Simulation summary

m-zirconium(IV) oxide, Au at an interstitial site by r²SCAN -> binding energy of one added Au atom -6.22 eV, volume that one added Au atom takes up 13.8 Å³, change of the cell's net moment with one Au atom added 1 μB
Ta6S (P-1), Au at an interstitial site by r²SCAN (remark: with one S atom pushed out of its site, with the framework broken) -> binding energy of one added Au atom -2.30 eV
CrB-type yttrium monosilicide, Au at an interstitial site by r²SCAN -> binding energy of one added Au atom -2.08 eV, volume that one added Au atom takes up 25.6 Å³, change of the cell's net moment with one Au atom added 0.00 μB